First-principles data

| Crystal | Space group | Case | Functional | Result |
|---|---|---|---|---|
| CoCu | P3m1, trigonal | - | PBEsol+DMFT | largest local d moment surviving at long times in the paramagnet 0.827 μB; instantaneous d-shell moment (maximum over sites) 1.624 μB |
| TaNi2 | Fmmm, orthorhombic | - | PBEsol+DMFT | largest local d moment surviving at long times in the paramagnet 0.049 μB; instantaneous d-shell moment (maximum over sites) 1.040 μB; mass enhancement factor 1.157 |
| TiNiCuAl | F-43m | (110) surface, 4.2 Å film | PBEsol+DMFT | largest local d moment surviving at long times in the paramagnet 0.295 μB; instantaneous d-shell moment (maximum over sites) 1.681 μB; mass enhancement factor 1.239 |
| ZrNi2Al5 | C2/m, monoclinic | - | PBEsol+DMFT | largest local d moment surviving at long times in the paramagnet 0.040 μB; instantaneous d-shell moment (maximum over sites) 0.923 μB |
| YFe6Si6 | P6/mmm, hexagonal | - | PBEsol+DMFT | largest local d moment surviving at long times in the paramagnet 0.926 μB; instantaneous d-shell moment (maximum over sites) 1.901 μB |
| MnCo3 | P-6m2, hexagonal | - | PBEsol+DMFT | largest local d moment surviving at long times in the paramagnet 0.564 μB; instantaneous d-shell moment (maximum over sites) 2.121 μB; mass enhancement factor 1.736 |
| delafossite CuFeO2 | R-3m | - | PBEsol+DMFT | largest local d moment surviving at long times in the paramagnet 4.741 μB; instantaneous d-shell moment (maximum over sites) 4.765 μB |
| TiAu9 | C2/m, monoclinic | In_Au center (site 2 of 5), 1 out of 27 | PBEsol+DMFT | largest local d moment surviving at long times in the paramagnet 0.276 μB; instantaneous d-shell moment (maximum over sites) 1.677 μB |
| Y2MnSe4 | I41/amd, tetragonal | In_Mn center, 1 out of 4 | PBEsol+DMFT | largest local d moment surviving at long times in the paramagnet 4.818 μB; instantaneous d-shell moment (maximum over sites) 4.837 μB |
| VCrFeSi | F-43m, cubic | neutral Si_Cr center, 32-atom supercell | PBEsol+DMFT | largest local d moment surviving at long times in the paramagnet 0.338 μB; instantaneous d-shell moment (maximum over sites) 1.865 μB |
| HfCrAl6 | P4/mmm, tetragonal | Mo_Cr center, 1 out of 4 | PBEsol+DMFT | largest local d moment surviving at long times in the paramagnet 2.290 μB; instantaneous d-shell moment (maximum over sites) 2.848 μB |
| NiBi2PtO6 | R3, rhombohedral | neutral V_O center (2-fold site), 30-atom supercell | PBEsol+DMFT | largest local d moment surviving at long times in the paramagnet 1.856 μB; instantaneous d-shell moment (maximum over sites) 1.902 μB |
| MnAl (manganese aluminum) | - | (100)-oriented film, around 8 Å in thickness, indices relative to the ordered structure's axes | PBEsol+DMFT | largest local d moment surviving at long times in the paramagnet 2.815 μB; instantaneous d-shell moment (maximum over sites) 3.147 μB |
| RuNi5(010) slab | Pmmn, orthorhombic | 3.7 Å thick | PBEsol+DMFT | largest local d moment surviving at long times in the paramagnet 0.441 μB; instantaneous d-shell moment (maximum over sites) 1.594 μB; mass enhancement factor 2.495 |
| Ti2IrAl3 | P63/mmc | - | PBEsol+DMFT | largest local d moment surviving at long times in the paramagnet 0.421 μB; instantaneous d-shell moment (maximum over sites) 1.666 μB |
| TiMnCu4In2 | P4/mmm | - | PBEsol+DMFT | largest local d moment surviving at long times in the paramagnet 3.568 μB; instantaneous d-shell moment (maximum over sites) 3.690 μB |